Calculated properties

According to r²SCAN, a (103)-oriented UPd₂Ge₂ surface (I4/mmm, no. 139) (outermost layer Pd, subsurface Ge) has a direction-averaged surface stress (tensile positive) of 1.0 N/m.
At the r2SCAN with HSE06 band edges level, the nitrogen vacancy in Ca$_{3}$BN$_{3}$ (P4/mmm) (Wyckoff position 1c at (0.5, 0.5, 0), growth conditions giving the defect its lowest formation energy) (remark: further charges may be stable) shows a defect formation energy E^f for a mid-gap Fermi level of -0.44 eV.
At the r2SCAN with HSE06 band edges level, Ta on Zr's site in monoclinic ZrO2 (P21/c) (remark: further charges may be stable) shows an E$_{rel}$ (h⁺ capture at q = 0) of 0.70 eV, a mean energy of the phonons coupled to hole capture by a centre of charge 0 of 81 meV, a lower bound on the electron–phonon coupling strength (Huang–Rhys S) for hole capture at defect charge 0 of 8.7, a classical NMP hole-capture barrier (initial charge state 0) of 4.63 eV, a free-to-bound emission peak (radiative hole capture, initial q = 0) of 3.60 eV and a 300 K emission peak width (FWHM) for capture of a VBM hole by the 0 charge state of 0.59 eV.
At the HSE level, LaBN$_{2}$(1$\bar{1}$0) (P$\bar{1}$) (outermost layer N, subsurface B$_{2}$N, from the bulk band edges) shows an ionization energy of 4.77 eV.
According to r²SCAN, NiPt$_{3}$(110) (Cmmm) (outermost layer 2 Pt, subsurface NiPt) has an electron work function of 5.43 eV.
At the r2SCAN with HSE06 band edges level, the oxygen vacancy in Y$_{2}$ZnO$_{4}$ (C2/m) (Wyckoff position 4i (0.08, 0, 0.65)) (remark: further charges may be stable) shows a ZPL position for hole capture by a center of charge +1 of 3.59 eV, an E$_{rel}$ (h⁺ capture at q = +1) of 1.21 eV, a mean energy of the phonons coupled to hole capture by a centre of charge +1 of 45 meV, a lower bound on the electron–phonon coupling strength (Huang–Rhys S) for hole capture at defect charge +1 of 27.0, a classical NMP hole-capture barrier (initial charge state +1) of 1.17 eV and a free-to-bound emission peak (radiative hole capture, initial q = +1) of 2.38 eV.
At the HSE level, Al migration by the interstitial mechanism in SiC (4H, charge +1) (remark: this method missed its lab check) shows a ΔE$_{m}$ for migration in the (0 0 1) plane of 1.26 eV.
According to HSE, La$_{3}$SbSe$_{6}$(021) (Cmc2$_{1}$) (outermost layer Se, subsurface Sb, from the bulk band edges) has an ionization energy of 5.32 eV.
According to r²SCAN, TmAuIn(10$\bar{1}$0) (P$\bar{6}$2m) (outermost layer half a plane of TmAuIn, subsurface In) has a surface energy γ of 1.35 J m-2.
At the r²SCAN level, CdZnS$_{2}$(110) (Pmc2$_{1}$) (outermost layer CdZnS$_{2}$, subsurface CdZnS$_{2}$) shows a direction-averaged surface stress (tensile positive) of 0.1 N/m.
At the r2SCAN with HSE06 band edges level, O vacancy in Sr2RhSbO6 (P21/c) (site 4e at 0.25 0.72 0.46, in the growth that favours it most) (remark: further charges may be stable) shows a defect formation energy E^f for a mid-gap Fermi level of 2.01 eV.
At the HSE level, a complex of fluorine substituting for oxygen and magnesium substituting for aluminum in theta-Al$_{2}$O$_{3}$ shows a pair binding energy (F$_{\mathrm{O}}^{•}$ + Mg$_{\mathrm{Al}}^{×}$ ⇌ (F$_{\mathrm{O}}$-Mg$_{\mathrm{Al}}$)$^{•}$, positive = bound) of 0.55 eV, a pair binding energy (F$_{\mathrm{O}}^{•}$ + Mg$_{\mathrm{Al}}$′ ⇌ (F$_{\mathrm{O}}$-Mg$_{\mathrm{Al}}$)$^{×}$, positive = bound) of 0.97 eV and a pair binding energy (F$_{\mathrm{O}}$′ + Mg$_{\mathrm{Al}}$′ ⇌ (F$_{\mathrm{O}}$-Mg$_{\mathrm{Al}}$)′′, positive = bound) of 0.28 eV.
According to r2SCAN with HSE06 band edges, magnesium substituting for copper in Cu$_{2}$CdGeSe$_{3}$S (Cm) (at the chemical potential limit most favorable to the defect) has a defect formation energy E^f for a mid-gap Fermi level of 0.56 eV.
At the r2SCAN with HSE06 band edges level, a gallium-on-copper antisite in AgCuGa$_{2}$O$_{4}$ (P$\bar{6}$m2) (remark: further charges may be stable) shows an E(+1/+2) - E$_{VBM}$ of 0.62 eV, an E$_{CBM}$ - E(+1/+2) of 1.03 eV, an E(0/+1) - E$_{VBM}$ of 1.24 eV and an E$_{CBM}$ - E(0/+1) of 0.41 eV.
At the r²SCAN level, Ni$_{2}$In$_{3}$(10$\bar{1}$0) (P$\bar{3}$m1) (outermost layer half a plane of In, subsurface NiIn) shows a direction-averaged surface stress (tensile positive) of 1.5 N/m.
According to HSE, SiAs2 (Pbam) has a computed single-layer band gap of 2.09 eV.
At the r2SCAN with HSE06 band edges level, nitrogen substituting for sulfur in Ag$_{2}$InGaS$_{4}$ (I$\bar{4}$) shows a number of unpaired spins in charge state 0 of 1 and a number of unpaired spins in charge state -1 of 0.00.
At the r2SCAN with HSE06 band edges level, the potassium self-interstitial in KSc$_{2}$F$_{7}$ (Cmmm) (remark: further charges may be stable) shows a 300 K emission peak width (FWHM) for capture of a VBM hole by the 0 charge state of 0.79 eV.
According to r²SCAN, rocksalt ZrC(110) (outermost layer half a plane of ZrC, subsurface ZrC) has a direction-averaged surface stress (tensile positive) of 0.8 N/m.
At the HSE level, selenium substituting for bromine in WOBr$_{4}$ (I4) shows an E(+1/+3) - E$_{VBM}$ of 0.56 eV, an E$_{CBM}$ - E(+1/+3) of 1.24 eV, an E(−1/+1) - E$_{VBM}$ of 1.34 eV and an E$_{CBM}$ - E(−1/+1) of 0.47 eV.
According to r²SCAN, stannite Ag$_{2}$ZnSnS$_{4}$(101) (outermost layer half a plane of Zn, subsurface S) has a surface energy γ of 0.54 J m-2.
According to HSE, a random solid solution of Ti$_{0.975}$Ce$_{0.025}$O$_{2}$ (Pbca) has a computed energy gap including spin-orbit interaction of 3.79 eV.
According to r²SCAN, zircon-type LuVO$_{4}$(101) (outermost layer Lu, subsurface 2 O) has a surface energy γ of 1.06 J m-2.
At the r²SCAN level, the (011) surface of MnFeAl12 (Amm2) (ending in Al over 2 Al, 2 Al, Al and Mn) shows an electron work function of 4.12 eV.
According to r2SCAN with HSE06 band edges, the cobalt vacancy in monoclinic CoAs$_{2}$ (at the chemical potential limit most favorable to the defect) (remark: further charges may be stable) has a defect formation energy E^f for a mid-gap Fermi level of 2.86 eV.
At the r2SCAN+rVV10 level, AgAuO$_{2}$ (C2/m) shows an Au–O nearest-neighbor distance of 2.02 Å and an Ag–O nearest-neighbor distance of 2.18 Å.
At the r²SCAN level, a dilute Ga impurity in Nb$_{4}$CuSi (P4/mcc) (remark: it replaces Cu; with a chemical potential of -0.03 eV for the replaced atom) shows a solution enthalpy referenced to the pure solute element of -1.43 eV.
According to r2SCAN with HSE06 band edges, a lead-on-niobium antisite in Pb$_{2}$NbO$_{2}$(SeO$_{3}$)$_{2}$Cl (P2$_{1}$) (remark: further charges may be stable) has a 300 K emission peak width (FWHM) for capture of a CBM electron by the 0 charge state of 0.61 eV.
According to HSE, Li on Zn's site in Ba2ZnGe2O7 (P-421m) has an E(0/+1) - E$_{VBM}$ of 0.58 eV, an E$_{CBM}$ - E(0/+1) of 4.46 eV, an E(−1/0) - E$_{VBM}$ of 1.01 eV and an E$_{CBM}$ - E(−1/0) of 4.03 eV.
At the r²SCAN level, a random alloy of TiC0.733N0.267 (Fm-3m) shows an E$_{f}$ of -1.27 eV per atom.
At the r2SCAN with HSE06 band edges level, N on Se's site in kesterite Cu2ZnSnSe4 (I-4) shows an E(−1/0) - E$_{VBM}$ of 0.03 eV and an E$_{CBM}$ - E(−1/0) of 0.75 eV.
At the r2SCAN with HSE06 band edges level, nickel substituting for lithium in LiAg$_{2}$PS$_{4}$ (I$\bar{4}$2m) (remark: further charges may be stable) shows a 300 K emission peak width (FWHM) for capture of a CBM electron by the +1 charge state of 0.31 eV.